compound, space group, functional, refractive index at 589 nm (at 3° from c), refractive index at 589 nm (along b), refractive index at 589 nm (nearly perpendicular to the bc plane)
Mg2ScO2(PO4), C2/c, r²SCAN shifted to the HSE06 gap, 1.68, 1.70, 1.78